Crystal, Space group, System, Functional, Remark, Result
Mg2Zn4S5Te, P3, "V_Zn⁰ center (next to 4 S), 36 atoms per supercell, pure elements as reference", r²SCAN+D3(BJ)-ATM, doubtful: it includes the strain energy of another functional's geometry, E_form 4.75 eV
FePtPd2Ni12, Pmm2, "neutral Ni vacancy (site 5 of 8), 32-atom cell, from the pure elements", r²SCAN+rVV10, doubtful: it includes the strain energy of another functional's geometry, E_form 1.16 eV
Ti4O5, I4/m, "Ag_Ti center, site fraction 1/16", MGGAC, -, N(E) within ~0.4 eV of EF 0.335 states/eV per atom
Au2GaSn2, Cmc21, -, DFT (PBEsol), -, N(E) within ~0.4 eV of EF 0.286 states/eV per atom
Cr2CoGaO6, R3, "Ni substituting for Co, 25% Ni", optB86b-vdW+SOC, -, net magnetic moment of the simulation cell (spin only) 24.99 Bohr magnetons; highest spin magnetic moment among all atomic sites 2.771 Bohr magnetons; maximum magnitude of the site-projected orbital moment 0.108 Bohr magnetons
Ba2Y2LiCuSe6, Pm, -, AM05, doubtful: it includes the strain energy of another functional's geometry, formation energy -1.68 eV atom⁻¹
Y3GeC, Cmcm, "(100) surface, 3.7 Å film", r2SCAN meta-GGA, "doubtful: the cells may differ in a second way, such as a distortion that only some of them made, so their differences needn't come from the stated change", γ_surf 1.01 J/m2
TiNi6Ge, P4/mmm, "Cu substituting for Ni (next to 8 Ni and 4 Ti), 1 in 24", DFT (PBEsol), -, length of lattice vector a 3.562 Å; c-axis length 7.025 Å; mean distance between the dopant and its 12 nearest neighbours 2.525 Å; relative change in volume per atom 0.353 %
NiAu2Zn, P4/mmm, "Au_Ni⁰ center, 32 atoms per supercell, pure elements as reference", HSE06 hybrid DFT, doubtful: it includes the strain energy of another functional's geometry, E_form -0.01 eV
AgSnCl3, R-3, "(0001) surface, t_film = 12.0 Å", LAK, -, electron affinity 3.48 eV
MgLa3Pt2AuIn2, Amm2, -, r²SCAN+SOC, -, N(E) within ~0.2 eV of EF 0.659 states/eV per atom
Ba2MgAl2As4, P-1, "Na_Mg center, site fraction 1/4", r2SCAN meta-GGA, -, length of lattice vector a 4.112 Å; b-axis lattice constant 7.534 Å; c-axis length 8.238 Å; mean distance between the dopant and its 4 nearest neighbours 2.912 Å; relative change in volume per atom 0.763 %